Simulation summary

transition-state theory on r²SCAN+rVV10 predicts that the reaction [C5H7O2]* + WF6 → F* + [C5H7O2]WF5 at a full inhibitor layer of acetylacetone (enol) (bound by Hacac + NH2* → C5H7O2* + NH3; 3.4 per nm²) on amorphous Si3N4 with 4.3 NH2 and 4.3 NH per 100 Å² of surface (surface cell area 1.16 nm², p = 10 Pa) (remark: not checked against measurements; a higher saddle may lie on the way; an unconfirmed saddle; its edge-sharing tetrahedra may be unusually reactive; one patch of a glass that a learned potential made; the slab has a lower form; with estimated vibrations) has a log10 of the net rate per site in s⁻¹ at 250 °C, ignoring competing reactions of -24.7, a log10 of the net rate per site in s⁻¹ at 400 °C, ignoring competing reactions of -19.0 and a log10 of the net rate per site in s⁻¹ at 550 °C, ignoring competing reactions of -15.3.
transition-state theory on optB88-vdW//r²SCAN+rVV10 gives the reaction O-H* + HfCp(NMe2)3 → O-Hf(C5H5)(NMe2)2* + HNMe2 (HfCp(NMe2)3 = (cyclopentadienyl)tris(dimethylamido)hafnium) at a full inhibitor layer of acetic acid (bound by AcOH + OH* → C2H3O2* + H2O; 3.4 per nm²), less one molecule per cell, on a-SiO2 slab with 4.1 surface OH per nm² (surface cell area 1.45 nm², p = 10 Pa) (remark: not checked against measurements; from a constrained structure, not a true saddle; one patch of a glass that a learned potential made; the slab has a lower form; with estimated vibrations) a log10 of the net rate per site in s⁻¹ at 150 °C, ignoring competing reactions of 1.7, a log10 of the net rate per site in s⁻¹ at 250 °C, ignoring competing reactions of 0.4 and a log10 of the net rate per site in s⁻¹ at 350 °C, ignoring competing reactions of -0.5.